Calculated properties

Task: estimate the r2SCAN result for a substitutional Sc impurity at the Si site next to a substitutional Sc impurity at the Si site (ScSi–ScSi) in 4H-SiC (Si(k) and Si(k) sites, total magnetization 0 μ_B (q = 0) and 1 μ_B (q = -1), metastable structure at q = -1) (remark: the spin is unsure; may be a broken-symmetry spin state; such energies were too low in their lab check).
Answer: classical (Franck-Condon) emission energy for radiative electron capture at charge 0 2.11 eV, E<sub>abs</sub> for electron photoemission to the conduction band from q = -1 (vertical) 2.54 eV, vertical PL energy, valence band hole captured by the defect at q = -1 0.07 eV and vertical valence-band-to-defect transition energy, initial charge 0 0.50 eV